Relaxed structures from a DFT study of interstitial Si inside the layer in free-standing monolayer WSi2N4

They can include metastable forms and reference structures, such as a clean host or a free molecule. Learned potentials proposed many of the starting structures, and made any amorphous part.

A slab (N144Si73W36, charge +2), relaxed in r2SCAN+rVV10:
253
Lattice="17.354 0 0 -8.677 15.029 0 0 0 23" pbc="T T F"
N 1.464 0.845 7.926
N 15.877 0.85 7.901
N -0.002 3.411 7.907
N -5.724 13.322 7.905
N 5.72 13.322 7.894
N 8.675 13.323 7.896
N 4.344 0.832 8.035
N 7.231 0.835 8.046
N 10.12 0.835 8.046
N 13.005 0.832 8.032
N 2.892 3.347 8.035
N 5.784 3.339 8.045
N 8.676 3.34 8.044
N 11.568 3.34 8.045
N 14.459 3.349 8.035
N 4.338 5.845 8.046
N 7.231 5.844 8.044
N 10.122 5.844 8.044
N 13.014 5.847 8.047
N -1.45 5.862 8.043
N 1.449 5.861 8.043
N -2.892 8.35 8.048
N 2.891 8.349 8.047
N 5.783 8.347 8.046
N 8.677 8.348 8.045
N 11.57 8.347 8.047
N 0 8.353 8.045
N -4.326 10.842 8.043
N 4.325 10.842 8.04
N 7.223 10.846 8.032
N 10.13 10.847 8.034
N -1.443 10.852 8.045
N 1.442 10.852 8.044
N -2.877 13.354 8.042
N -0.001 13.359 8.047
N 2.875 13.353 8.04
Si -0.009 1.737 8.279
Si -7.179 14.152 8.278
Si 7.173 14.159 8.274
Si 2.911 1.681 8.5
Si 5.791 1.672 8.526
Si 8.676 1.672 8.527
Si 11.56 1.672 8.525
Si 14.439 1.681 8.492
Si -1.451 4.198 8.503
Si 1.449 4.197 8.503
Si 4.343 4.18 8.526
Si 7.232 4.175 8.526
Si 10.12 4.176 8.526
Si 13.009 4.181 8.526
Si -2.897 6.686 8.531
Si 0 6.69 8.528
Si 2.896 6.685 8.53
Si 5.786 6.677 8.527
Si 8.676 6.677 8.526
Si 11.567 6.678 8.528
Si -4.336 9.178 8.53
Si -1.446 9.185 8.528
Si 1.445 9.185 8.528
Si 4.335 9.178 8.529
Si 7.228 9.175 8.525
Si 10.125 9.175 8.526
Si -5.767 11.673 8.502
Si -2.883 11.684 8.527
Si 0 11.688 8.528
Si 2.883 11.684 8.525
Si 5.766 11.676 8.496
Si 8.676 11.664 8.491
Si -4.318 14.185 8.502
Si -1.44 14.194 8.53
Si 1.439 14.194 8.529
Si 4.318 14.184 8.497
N -0.014 1.884 10.071
N -7.055 14.074 10.068
N 7.052 14.088 10.05
N 2.883 1.665 10.248
N 14.472 1.666 10.245
N 5.785 11.697 10.247
N 8.678 11.7 10.244
N 4.346 14.191 10.246
W 0.007 0.006 10.338
N 5.778 1.669 10.266
N 8.677 1.671 10.266
N 11.576 1.669 10.265
N -1.442 4.174 10.252
N 1.44 4.172 10.251
N 4.334 4.17 10.266
N 7.229 4.174 10.265
N 10.124 4.174 10.265
N 13.019 4.171 10.266
N -2.893 6.677 10.269
N 0 6.677 10.267
N 2.893 6.677 10.269
N 5.785 6.679 10.266
N 8.677 6.681 10.265
N 11.568 6.679 10.267
N -4.341 9.185 10.269
N -1.447 9.184 10.267
N 1.447 9.184 10.266
N 4.342 9.186 10.268
N 7.233 9.19 10.265
N 10.121 9.19 10.266
N -5.783 11.694 10.252
N -2.895 11.691 10.267
N 0 11.69 10.266
N 2.895 11.691 10.265
N -4.345 14.19 10.251
N -1.448 14.196 10.268
N 1.449 14.197 10.268
W 2.892 0.004 11.512
W 8.677 0.002 11.515
W 14.466 0.002 11.506
W 1.451 2.505 11.513
W 4.333 2.502 11.514
W 7.229 2.504 11.515
W 10.125 2.504 11.515
W 13.021 2.502 11.512
W 15.902 2.509 11.512
W -2.887 5.005 11.515
W 0 5.005 11.515
W 2.886 5.005 11.515
W 5.783 5.009 11.515
W 8.677 5.01 11.515
W 11.57 5.009 11.515
W -1.447 7.515 11.516
W 1.447 7.515 11.516
W 4.34 7.514 11.515
W 7.231 7.517 11.515
W 10.123 7.516 11.515
W 13.014 7.514 11.517
W -5.786 10.027 11.515
W -2.893 10.019 11.516
W 0 10.02 11.516
W 2.894 10.02 11.515
W 5.787 10.029 11.512
W 8.677 10.026 11.512
W -4.343 12.527 11.515
W -1.446 12.525 11.516
W 1.447 12.525 11.515
W 4.345 12.528 11.511
W 7.234 12.527 11.506
W 10.123 12.519 11.511
W -2.901 15.026 11.514
W 2.902 15.027 11.512
Si 0 0 12.568
N 2.876 1.661 12.773
N 5.777 1.668 12.763
N 8.677 1.671 12.764
N 11.578 1.668 12.761
N 14.481 1.661 12.77
N -1.437 4.163 12.776
N 1.437 4.161 12.776
N 4.334 4.169 12.763
N 7.229 4.174 12.765
N 10.125 4.174 12.765
N 13.02 4.168 12.762
N -2.893 6.676 12.763
N 0 6.676 12.765
N 2.893 6.676 12.762
N 5.786 6.68 12.764
N 8.677 6.681 12.765
N 11.568 6.679 12.765
N -4.342 9.186 12.763
N -1.447 9.185 12.765
N 1.448 9.185 12.765
N 4.343 9.188 12.761
N 7.234 9.193 12.761
N 10.12 9.192 12.762
N -5.791 11.704 12.775
N -2.895 11.692 12.764
N 0.001 11.691 12.764
N 2.897 11.692 12.762
N 5.794 11.708 12.771
N 8.678 11.711 12.769
N -4.356 14.193 12.775
N -1.449 14.197 12.762
N 1.451 14.197 12.761
N 4.36 14.194 12.771
N -0.001 1.693 12.94
N -7.212 14.182 12.94
N 7.212 14.183 12.94
Si 2.895 1.671 14.529
Si 5.788 1.671 14.504
Si 8.677 1.673 14.504
Si 11.567 1.671 14.503
Si 14.461 1.671 14.526
Si -1.447 4.189 14.524
Si 1.448 4.189 14.524
Si 4.341 4.177 14.504
Si 7.232 4.176 14.506
Si 10.122 4.175 14.505
Si 13.013 4.176 14.504
Si -2.895 6.683 14.503
Si 0.001 6.687 14.505
Si 2.896 6.683 14.502
Si 5.787 6.679 14.505
Si 8.677 6.679 14.506
Si 11.567 6.679 14.505
Si -4.337 9.18 14.503
Si -1.445 9.185 14.505
Si 1.447 9.185 14.504
Si 4.338 9.181 14.5
Si 7.231 9.182 14.503
Si 10.123 9.182 14.504
Si -5.773 11.682 14.524
Si -2.886 11.687 14.505
Si 0.001 11.69 14.504
Si 2.888 11.687 14.502
Si 5.774 11.682 14.52
Si 8.677 11.689 14.526
Si -4.326 14.189 14.523
Si -1.441 14.196 14.502
Si 1.443 14.196 14.5
Si 4.327 14.189 14.52
Si 0 1.716 14.696
Si -7.191 14.171 14.696
Si 7.191 14.171 14.696
N 4.341 0.834 14.988
N 7.231 0.836 14.983
N 10.124 0.836 14.982
N 13.015 0.834 14.985
N 2.892 3.343 14.989
N 5.784 3.34 14.984
N 8.677 3.341 14.986
N 11.57 3.339 14.983
N 14.462 3.342 14.987
N 4.34 5.845 14.983
N 7.231 5.845 14.986
N 10.123 5.844 14.986
N 13.015 5.844 14.983
N -1.449 5.856 14.986
N 1.45 5.856 14.985
N -2.893 8.35 14.983
N 5.786 8.35 14.982
N 11.568 8.35 14.983
N 0.001 8.353 14.985
N 2.894 8.35 14.982
N 8.677 8.351 14.983
N -4.331 10.847 14.985
N 4.332 10.848 14.982
N -1.444 10.854 14.985
N 1.446 10.854 14.984
N 7.229 10.855 14.985
N 10.125 10.854 14.986
N -2.881 13.357 14.985
N 0.001 13.361 14.981
N 2.883 13.358 14.982
N 1.46 0.843 15.106
N 15.894 0.843 15.106
N 0 3.392 15.081
N -5.74 13.333 15.081
N 5.74 13.333 15.08
N 8.677 13.343 15.106

A slab (N144Si73W36, charge +2, net moment 2 μB), relaxed in r2SCAN+rVV10:
253
Lattice="17.354 0 0 -8.677 15.029 0 0 0 23" pbc="T T F"
N 15.879 0.851 7.924
N -0.003 3.426 7.902
N -5.713 13.314 7.903
N 5.726 13.325 7.925
N 8.677 13.325 7.922
N 1.443 0.833 7.985
N 4.337 0.83 8.044
N 13.004 0.833 8.039
N 2.887 3.342 8.044
N 5.781 3.338 8.05
N 8.674 3.34 8.048
N 11.568 3.341 8.049
N 14.459 3.352 8.039
N 7.229 5.842 8.048
N 10.122 5.844 8.048
N -1.451 5.868 8.045
N 1.45 5.865 8.046
N 8.677 8.347 8.049
N 0.002 8.357 8.049
N -4.32 10.839 8.045
N 4.327 10.843 8.047
N 7.223 10.846 8.039
N 10.132 10.846 8.039
N -1.44 10.852 8.049
N 1.444 10.853 8.049
N -2.873 13.352 8.046
N 2.877 13.355 8.047
N 7.229 0.834 8.052
N 10.119 0.835 8.051
N 4.337 5.843 8.052
N 13.014 5.848 8.051
N 5.783 8.345 8.051
N 11.571 8.347 8.051
N -2.89 8.351 8.051
N 2.893 8.351 8.052
N 0.001 13.359 8.052
Si -0.021 1.76 8.312
Si -7.165 14.131 8.313
Si 7.174 14.161 8.3
Si 2.905 1.677 8.519
Si 5.787 1.67 8.532
Si 8.674 1.672 8.532
Si 11.559 1.673 8.53
Si 14.437 1.684 8.502
Si -1.453 4.207 8.505
Si 1.447 4.203 8.506
Si 4.34 4.177 8.532
Si 7.23 4.174 8.531
Si 10.119 4.175 8.53
Si 13.008 4.182 8.531
Si -2.898 6.689 8.535
Si 0 6.694 8.531
Si 2.896 6.687 8.535
Si 5.785 6.676 8.532
Si 8.675 6.676 8.53
Si 11.566 6.678 8.532
Si -4.334 9.176 8.535
Si -1.444 9.186 8.532
Si 1.447 9.187 8.533
Si 4.336 9.178 8.534
Si 7.228 9.173 8.53
Si 10.126 9.174 8.531
Si -5.761 11.667 8.506
Si -2.88 11.682 8.531
Si 0.002 11.689 8.533
Si 2.884 11.685 8.531
Si 5.768 11.673 8.511
Si 8.677 11.661 8.501
Si -4.315 14.181 8.506
Si -1.438 14.194 8.535
Si 1.439 14.195 8.534
Si 4.316 14.188 8.511
N -0.012 1.934 10.085
N -7.01 14.053 10.086
N 7.053 14.091 10.097
N 14.469 1.67 10.249
N 8.68 11.695 10.248
W 0.024 0.016 10.299
N 2.874 1.66 10.261
N 5.774 1.667 10.271
N 8.675 1.67 10.271
N 11.573 1.669 10.27
N -1.447 4.189 10.257
N 1.439 4.184 10.256
N 4.331 4.167 10.271
N 7.226 4.172 10.27
N 10.122 4.174 10.27
N 13.017 4.173 10.27
N -2.895 6.681 10.273
N 0 6.684 10.27
N 2.893 6.679 10.274
N 5.784 6.677 10.271
N 8.675 6.679 10.27
N 11.567 6.678 10.271
N -4.339 9.182 10.273
N -1.445 9.185 10.271
N 1.448 9.186 10.271
N 4.342 9.185 10.273
N 7.232 9.188 10.27
N 10.122 9.187 10.27
N -5.773 11.682 10.257
N -2.889 11.687 10.27
N 0.002 11.69 10.271
N 2.894 11.69 10.27
N 5.782 11.693 10.258
N -4.334 14.184 10.257
N -1.447 14.195 10.274
N 1.448 14.197 10.273
N 4.34 14.19 10.258
W 8.677 0.002 11.521
W 11.576 -0.001 11.518
W 14.466 0.002 11.508
W -1.452 2.522 11.508
W 1.43 2.518 11.511
W 4.325 2.497 11.52
W 7.226 2.503 11.52
W 10.123 2.504 11.519
W 13.02 2.502 11.517
W -2.891 5.012 11.519
W -0.001 5.016 11.519
W 2.886 5.007 11.519
W 5.781 5.007 11.52
W 8.674 5.008 11.52
W 11.568 5.008 11.52
W -1.447 7.517 11.521
W 1.447 7.517 11.521
W 4.34 7.514 11.521
W 7.23 7.515 11.519
W 10.121 7.514 11.52
W 13.013 7.513 11.521
W -5.783 10.02 11.519
W -2.89 10.018 11.521
W 0.002 10.02 11.521
W 2.894 10.02 11.52
W 5.787 10.026 11.518
W 8.677 10.025 11.517
W -7.22 12.511 11.508
W -4.334 12.52 11.519
W -1.443 12.524 11.521
W 1.448 12.525 11.52
W 4.341 12.526 11.517
W 7.234 12.527 11.508
W -5.782 15.009 11.511
W -2.898 15.025 11.519
Si 0.013 0.007 12.525
N 2.862 1.653 12.766
N 5.773 1.667 12.767
N 8.675 1.671 12.769
N 11.576 1.669 12.766
N 14.483 1.666 12.768
N -1.44 4.17 12.774
N 1.433 4.167 12.775
N 4.33 4.167 12.767
N 7.227 4.172 12.77
N 10.123 4.173 12.769
N 13.018 4.17 12.766
N -2.894 6.679 12.768
N 0 6.682 12.77
N 2.893 6.677 12.767
N 5.785 6.678 12.769
N 8.675 6.68 12.769
N 11.567 6.678 12.769
N -4.34 9.184 12.768
N -1.445 9.185 12.771
N 1.448 9.186 12.77
N 4.343 9.187 12.766
N 7.233 9.191 12.766
N 10.12 9.189 12.766
N -5.786 11.697 12.774
N -2.89 11.688 12.77
N 0.002 11.691 12.77
N 2.896 11.691 12.769
N 5.793 11.706 12.771
N 8.684 11.709 12.768
N -4.352 14.187 12.775
N -1.448 14.196 12.767
N 1.45 14.197 12.766
N 4.358 14.193 12.771
N -0.005 1.698 12.932
N -7.209 14.175 12.932
N 7.223 14.19 12.926
Si 2.889 1.668 14.52
Si 5.785 1.671 14.509
Si 8.676 1.672 14.509
Si 11.567 1.672 14.507
Si 14.461 1.672 14.523
Si -1.449 4.19 14.524
Si 1.447 4.189 14.525
Si 4.339 4.175 14.509
Si 7.23 4.175 14.51
Si 10.121 4.175 14.51
Si 13.012 4.177 14.508
Si -2.896 6.684 14.508
Si 0.001 6.688 14.51
Si 2.896 6.683 14.507
Si 5.786 6.678 14.509
Si 8.676 6.678 14.51
Si 11.567 6.678 14.51
Si -4.337 9.18 14.508
Si -1.445 9.186 14.511
Si 1.448 9.186 14.51
Si 4.339 9.181 14.506
Si 7.232 9.181 14.507
Si 10.123 9.181 14.508
Si -5.773 11.679 14.524
Si -2.885 11.686 14.51
Si 0.002 11.69 14.51
Si 2.889 11.688 14.509
Si 5.777 11.682 14.52
Si 8.679 11.688 14.523
Si -4.326 14.188 14.525
Si -1.441 14.196 14.507
Si 1.443 14.197 14.506
Si 4.329 14.191 14.52
Si -0.002 1.716 14.688
Si -7.192 14.17 14.689
Si 7.196 14.174 14.682
N 4.336 0.833 14.987
N 7.229 0.836 14.987
N 10.124 0.837 14.987
N 13.016 0.835 14.986
N 2.889 3.339 14.987
N 5.782 3.338 14.988
N 8.676 3.34 14.991
N 11.57 3.34 14.988
N 14.462 3.342 14.988
N 4.339 5.843 14.987
N 7.231 5.844 14.991
N 10.122 5.844 14.991
N 13.015 5.844 14.987
N -1.449 5.856 14.989
N 1.449 5.855 14.989
N -2.892 8.35 14.989
N 2.895 8.35 14.987
N 5.787 8.349 14.987
N 8.677 8.35 14.988
N 11.569 8.349 14.987
N 0.002 8.353 14.992
N -4.33 10.847 14.989
N 4.335 10.849 14.986
N -1.442 10.854 14.992
N 1.447 10.855 14.991
N 7.231 10.855 14.986
N 10.126 10.854 14.988
N -2.882 13.357 14.989
N 0.001 13.361 14.987
N 2.886 13.359 14.986
N 1.455 0.84 15.098
N 15.895 0.843 15.098
N -0.001 3.391 15.077
N -5.741 13.333 15.077
N 5.745 13.336 15.07
N 8.677 13.344 15.098

A slab (N144Si73W36, net moment 2 μB), relaxed in r2SCAN+rVV10:
253
Lattice="17.354 0 0 -8.677 15.029 0 0 0 23" pbc="T T F"
N 1.48 0.855 7.898
N 15.875 0.854 7.9
N 0 3.411 7.889
N -5.724 13.324 7.889
N 5.724 13.324 7.889
N 8.677 13.32 7.898
N 4.35 0.831 8.026
N 7.233 0.835 8.04
N 10.121 0.835 8.04
N 13.004 0.831 8.027
N 5.785 3.34 8.04
N 8.677 3.34 8.039
N 11.569 3.34 8.04
N 2.895 3.352 8.026
N 14.459 3.352 8.027
N 4.34 5.847 8.04
N 7.231 5.844 8.039
N 10.123 5.845 8.039
N 13.014 5.847 8.04
N -1.449 5.864 8.031
N 1.449 5.864 8.031
N 5.783 8.347 8.04
N 8.677 8.35 8.041
N 11.571 8.347 8.04
N -2.892 8.35 8.039
N 0 8.355 8.036
N 2.891 8.35 8.039
N -4.323 10.842 8.031
N 4.323 10.842 8.032
N 7.222 10.846 8.027
N 10.132 10.846 8.027
N -1.442 10.852 8.036
N 1.441 10.852 8.036
N -2.874 13.352 8.031
N 0 13.358 8.039
N 2.874 13.352 8.032
Si 0.001 1.722 8.342
Si -7.187 14.169 8.343
Si 7.187 14.168 8.343
Si 2.903 1.676 8.494
Si 5.788 1.669 8.531
Si 8.677 1.671 8.532
Si 11.566 1.669 8.531
Si 14.452 1.676 8.495
Si -1.441 4.191 8.5
Si 1.441 4.191 8.5
Si 4.339 4.178 8.531
Si 7.231 4.175 8.531
Si 10.123 4.175 8.531
Si 13.015 4.178 8.531
Si -2.894 6.684 8.532
Si 0 6.689 8.528
Si 2.894 6.684 8.532
Si 5.785 6.679 8.532
Si 8.677 6.68 8.531
Si 11.569 6.679 8.532
Si -4.335 9.181 8.532
Si -1.445 9.185 8.53
Si 1.445 9.185 8.53
Si 4.335 9.181 8.532
Si 7.228 9.183 8.531
Si 10.126 9.183 8.531
Si -5.768 11.686 8.5
Si -2.885 11.685 8.528
Si 0 11.688 8.53
Si 2.885 11.685 8.528
Si 5.768 11.686 8.5
Si 8.677 11.677 8.495
Si -4.328 14.182 8.5
Si -1.442 14.193 8.532
Si 1.441 14.193 8.532
Si 4.327 14.182 8.501
N 0 1.927 10.075
N -7.01 14.066 10.075
N 7.009 14.066 10.075
N 2.891 1.67 10.241
N 14.463 1.669 10.242
N -1.444 4.188 10.247
N 1.444 4.188 10.247
N -5.773 11.685 10.247
N 5.772 11.685 10.247
N 8.677 11.69 10.242
N -4.329 14.186 10.247
N 4.329 14.186 10.247
N 5.781 1.668 10.266
N 8.677 1.671 10.266
N 11.573 1.668 10.266
N 4.335 4.173 10.266
N 7.23 4.174 10.266
N 10.124 4.174 10.266
N 13.019 4.173 10.266
N -2.893 6.68 10.267
N 0 6.683 10.263
N 2.893 6.68 10.267
N 5.785 6.679 10.266
N 8.677 6.681 10.266
N 11.569 6.679 10.266
N -4.338 9.184 10.267
N -1.446 9.185 10.264
N 1.446 9.185 10.264
N 4.338 9.184 10.267
N 7.231 9.188 10.266
N 10.123 9.188 10.266
N -2.889 11.688 10.263
N 0 11.689 10.264
N 2.889 11.688 10.264
N -1.446 14.195 10.267
N 1.445 14.195 10.267
W -0.001 0.001 10.376
W 8.677 0.001 11.515
W -1.445 2.508 11.499
W 1.446 2.509 11.499
W 4.331 2.501 11.511
W 7.228 2.504 11.515
W 10.126 2.504 11.515
W 13.023 2.501 11.512
W -2.884 5.008 11.513
W 0 5.011 11.512
W 2.884 5.008 11.513
W 5.783 5.008 11.515
W 8.677 5.01 11.516
W 11.571 5.008 11.515
W -4.339 7.514 11.515
W -1.446 7.516 11.515
W 1.446 7.516 11.515
W 4.339 7.514 11.515
W 7.231 7.517 11.515
W 10.123 7.517 11.515
W -5.782 10.028 11.513
W -2.891 10.019 11.515
W 0 10.02 11.515
W 2.891 10.019 11.515
W 5.782 10.027 11.513
W 8.677 10.028 11.512
W -7.228 12.523 11.499
W -4.338 12.524 11.512
W -1.445 12.524 11.515
W 1.445 12.524 11.515
W 4.338 12.524 11.512
W 7.228 12.523 11.5
W -5.783 15.027 11.499
W -2.898 15.023 11.513
W 2.898 15.023 11.513
W 5.782 15.027 11.5
Si 0.001 -0.001 12.551
N 2.88 1.663 12.764
N 5.778 1.667 12.761
N 8.677 1.671 12.765
N 11.576 1.667 12.761
N 14.474 1.663 12.765
N -1.436 4.17 12.772
N 1.436 4.17 12.772
N 4.333 4.171 12.761
N 7.229 4.174 12.765
N 10.125 4.174 12.765
N 13.021 4.171 12.762
N -2.892 6.679 12.763
N 0 6.681 12.765
N 2.892 6.679 12.763
N 5.785 6.679 12.765
N 8.677 6.681 12.765
N 11.569 6.679 12.765
N -4.339 9.185 12.763
N -1.446 9.185 12.766
N 1.446 9.185 12.766
N 4.339 9.185 12.763
N 7.232 9.191 12.762
N 10.123 9.191 12.762
N -5.784 11.701 12.772
N -2.891 11.689 12.765
N 0 11.689 12.766
N 2.891 11.689 12.765
N 5.784 11.701 12.772
N 8.677 11.704 12.765
N -4.348 14.188 12.771
N -1.447 14.195 12.763
N 1.447 14.195 12.763
N 4.348 14.188 12.772
N 0 1.7 12.939
N -7.204 14.178 12.939
N 7.205 14.179 12.939
Si 2.891 1.669 14.506
Si 5.784 1.669 14.495
Si 8.677 1.671 14.499
Si 11.57 1.669 14.496
Si 14.463 1.669 14.506
Si -1.446 4.187 14.511
Si 1.445 4.187 14.51
Si 4.337 4.175 14.495
Si 7.23 4.175 14.499
Si 10.123 4.175 14.499
Si 13.017 4.175 14.496
Si -2.894 6.682 14.496
Si 0 6.685 14.499
Si 2.894 6.682 14.496
Si 5.786 6.679 14.499
Si 8.677 6.68 14.499
Si 11.568 6.679 14.499
Si -4.337 9.182 14.496
Si -1.446 9.185 14.5
Si 1.446 9.185 14.5
Si 4.337 9.181 14.496
Si 7.23 9.185 14.496
Si 10.124 9.185 14.496
Si -5.774 11.684 14.51
Si -2.888 11.687 14.499
Si 0 11.689 14.5
Si 2.887 11.687 14.499
Si 5.774 11.684 14.511
Si 8.677 11.691 14.506
Si -4.329 14.188 14.51
Si -1.443 14.194 14.496
Si 1.443 14.194 14.496
Si 4.329 14.188 14.511
Si 0 1.714 14.676
Si -7.193 14.172 14.676
Si 7.193 14.172 14.676
N 4.34 0.833 14.992
N 7.231 0.836 14.989
N 10.123 0.836 14.989
N 13.014 0.833 14.992
N 2.891 3.342 14.992
N 5.783 3.339 14.989
N 8.677 3.34 14.993
N 11.571 3.339 14.989
N 14.463 3.343 14.992
N 4.339 5.844 14.989
N 7.231 5.844 14.993
N 10.123 5.844 14.993
N 13.015 5.844 14.989
N -1.449 5.856 14.992
N 1.449 5.856 14.992
N -2.893 8.349 14.991
N 2.892 8.349 14.991
N 5.785 8.349 14.989
N 11.569 8.349 14.989
N 0 8.352 14.994
N 8.677 8.351 14.989
N -4.33 10.846 14.992
N 4.33 10.846 14.992
N -1.444 10.853 14.994
N 1.444 10.853 14.994
N 7.228 10.854 14.992
N 10.126 10.854 14.992
N -2.881 13.356 14.992
N 0 13.36 14.991
N 2.881 13.356 14.992
N 1.462 0.844 15.111
N 15.892 0.845 15.111
N 0 3.393 15.087
N -5.738 13.333 15.087
N 5.738 13.333 15.087
N 8.677 13.341 15.111

A slab (N144Si73W36, charge +1, net moment 1 μB), relaxed in r2SCAN+rVV10:
253
Lattice="17.354 0 0 -8.677 15.029 0 0 0 23" pbc="T T F"
N 1.468 0.848 7.918
N 15.876 0.855 7.906
N -0.001 3.418 7.889
N -5.718 13.32 7.889
N 5.732 13.329 7.919
N 8.678 13.321 7.906
N 4.345 0.831 8.035
N 7.231 0.835 8.047
N 10.12 0.835 8.046
N 13.004 0.833 8.034
N 2.892 3.348 8.035
N 5.783 3.339 8.046
N 8.676 3.34 8.044
N 11.568 3.341 8.046
N 14.459 3.352 8.031
N 4.339 5.845 8.047
N 7.23 5.844 8.044
N 10.122 5.844 8.044
N 13.014 5.848 8.046
N -1.449 5.866 8.039
N 1.45 5.865 8.039
N 5.783 8.347 8.047
N 8.677 8.348 8.046
N 11.571 8.347 8.046
N -2.891 8.351 8.046
N 0.001 8.356 8.043
N 2.893 8.351 8.047
N -4.322 10.841 8.039
N 4.328 10.845 8.042
N 7.223 10.846 8.034
N 10.133 10.846 8.031
N -1.44 10.853 8.043
N 1.445 10.854 8.044
N -2.873 13.353 8.039
N 0.002 13.359 8.047
N 2.879 13.355 8.042
Si -0.006 1.738 8.313
Si -7.176 14.155 8.313
Si 7.188 14.169 8.318
Si 2.904 1.677 8.501
Si 5.788 1.669 8.532
Si 8.676 1.672 8.533
Si 11.562 1.671 8.532
Si 14.444 1.681 8.497
Si -1.446 4.197 8.501
Si 1.443 4.196 8.501
Si 4.34 4.178 8.532
Si 7.23 4.175 8.532
Si 10.121 4.175 8.532
Si 13.012 4.181 8.531
Si -2.895 6.686 8.533
Si 0 6.691 8.53
Si 2.895 6.686 8.534
Si 5.785 6.678 8.533
Si 8.676 6.678 8.532
Si 11.567 6.679 8.532
Si -4.334 9.179 8.533
Si -1.444 9.186 8.532
Si 1.447 9.186 8.532
Si 4.337 9.181 8.535
Si 7.228 9.178 8.532
Si 10.126 9.178 8.531
Si -5.765 11.679 8.501
Si -2.882 11.684 8.53
Si 0.002 11.689 8.532
Si 2.887 11.686 8.532
Si 5.771 11.68 8.511
Si 8.678 11.668 8.497
Si -4.322 14.181 8.501
Si -1.439 14.194 8.534
Si 1.442 14.195 8.535
Si 4.324 14.187 8.511
N 0.007 1.916 10.063
N -7.016 14.078 10.064
N 7.05 14.09 10.094
N 14.463 1.671 10.245
N -1.444 4.182 10.25
N 1.439 4.181 10.25
N -5.778 11.687 10.25
N 8.678 11.69 10.245
N -4.337 14.186 10.25
N 2.879 1.662 10.251
N 5.776 1.668 10.269
N 8.675 1.67 10.269
N 11.572 1.668 10.269
N 4.332 4.169 10.269
N 7.227 4.173 10.268
N 10.122 4.174 10.268
N 13.018 4.173 10.268
N -2.894 6.68 10.27
N 0 6.681 10.267
N 2.893 6.678 10.271
N 5.784 6.678 10.269
N 8.676 6.68 10.268
N 11.567 6.679 10.269
N -4.339 9.183 10.27
N -1.446 9.185 10.268
N 1.447 9.185 10.269
N 4.341 9.185 10.271
N 7.231 9.188 10.269
N 10.123 9.187 10.268
N -2.891 11.689 10.267
N 0.001 11.69 10.269
N 2.894 11.69 10.269
N 5.782 11.693 10.255
N -1.447 14.195 10.271
N 1.448 14.196 10.271
N 4.34 14.19 10.256
W 0.013 0.009 10.359
W 8.676 0.001 11.519
W 14.464 0.01 11.511
W 1.435 2.51 11.507
W 4.327 2.498 11.516
W 7.226 2.503 11.518
W 10.123 2.504 11.518
W 13.019 2.503 11.515
W 15.899 2.508 11.506
W -2.887 5.008 11.516
W -0.001 5.009 11.515
W 2.884 5.005 11.516
W 5.78 5.007 11.518
W 8.675 5.009 11.518
W 11.569 5.008 11.518
W -1.447 7.516 11.518
W 1.446 7.516 11.518
W 4.339 7.514 11.519
W 7.23 7.515 11.518
W 10.122 7.515 11.518
W 13.014 7.514 11.518
W -5.783 10.025 11.516
W -2.892 10.019 11.518
W 0.001 10.02 11.518
W 2.893 10.02 11.519
W 5.785 10.028 11.518
W 8.677 10.023 11.515
W -4.34 12.523 11.515
W -1.445 12.524 11.518
W 1.447 12.525 11.519
W 4.343 12.527 11.517
W 7.24 12.521 11.511
W 10.122 12.515 11.506
W -5.786 15.017 11.507
W -2.901 15.024 11.516
W 2.9 15.025 11.518
Si 0.012 0.007 12.564
N 2.868 1.656 12.768
N 5.774 1.667 12.765
N 8.675 1.67 12.767
N 11.574 1.669 12.765
N 14.474 1.67 12.773
N -1.439 4.167 12.775
N 1.433 4.166 12.776
N 4.33 4.167 12.765
N 7.227 4.173 12.768
N 10.123 4.174 12.768
N 13.019 4.171 12.764
N -2.893 6.678 12.765
N 0 6.679 12.767
N 2.892 6.677 12.765
N 5.784 6.678 12.768
N 8.676 6.68 12.768
N 11.568 6.679 12.767
N -4.34 9.185 12.765
N -1.446 9.185 12.768
N 1.447 9.185 12.768
N 4.341 9.186 12.766
N 7.232 9.19 12.765
N 10.122 9.19 12.764
N -5.788 11.7 12.774
N -2.893 11.689 12.767
N 0.001 11.69 12.768
N 2.895 11.691 12.768
N 5.79 11.704 12.776
N 8.683 11.7 12.773
N -4.353 14.187 12.776
N -1.449 14.195 12.765
N 1.449 14.196 12.766
N 4.354 14.192 12.776
N -0.005 1.701 12.944
N -7.206 14.174 12.944
N 7.219 14.187 12.938
Si 2.889 1.668 14.516
Si 5.784 1.669 14.502
Si 8.676 1.672 14.504
Si 11.567 1.671 14.503
Si 14.46 1.672 14.521
Si -1.448 4.189 14.519
Si 1.445 4.188 14.52
Si 4.337 4.174 14.502
Si 7.23 4.174 14.505
Si 10.122 4.175 14.505
Si 13.014 4.177 14.502
Si -2.895 6.683 14.501
Si 0 6.686 14.504
Si 2.895 6.683 14.502
Si 5.785 6.678 14.504
Si 8.676 6.678 14.505
Si 11.567 6.679 14.504
Si -4.337 9.18 14.501
Si -1.446 9.185 14.504
Si 1.446 9.185 14.505
Si 4.338 9.181 14.502
Si 7.231 9.182 14.503
Si 10.124 9.182 14.502
Si -5.773 11.681 14.519
Si -2.887 11.686 14.504
Si 0.001 11.689 14.505
Si 2.888 11.687 14.505
Si 5.775 11.683 14.518
Si 8.678 11.687 14.521
Si -4.328 14.187 14.519
Si -1.443 14.195 14.501
Si 1.443 14.195 14.502
Si 4.328 14.189 14.519
Si -0.002 1.716 14.691
Si -7.192 14.169 14.691
Si 7.194 14.173 14.684
N 4.337 0.832 14.991
N 7.229 0.836 14.988
N 10.122 0.836 14.989
N 13.013 0.834 14.993
N 2.889 3.34 14.991
N 5.782 3.338 14.989
N 8.676 3.34 14.992
N 11.57 3.34 14.989
N 14.462 3.344 14.993
N 4.338 5.843 14.988
N 7.23 5.844 14.992
N 10.122 5.844 14.992
N 13.014 5.845 14.988
N -1.449 5.856 14.99
N 1.449 5.856 14.991
N -2.893 8.35 14.989
N 2.893 8.349 14.989
N 5.785 8.348 14.989
N 8.677 8.35 14.989
N 11.569 8.349 14.988
N 0 8.352 14.992
N -4.33 10.846 14.99
N 4.332 10.847 14.991
N -1.444 10.853 14.992
N 1.445 10.854 14.992
N 7.229 10.853 14.993
N 10.127 10.852 14.993
N -2.882 13.356 14.991
N 0 13.36 14.989
N 2.883 13.357 14.991
N 1.458 0.842 15.111
N 15.891 0.844 15.111
N -0.002 3.394 15.088
N -5.739 13.331 15.088
N 5.742 13.335 15.082
N 8.677 13.34 15.111
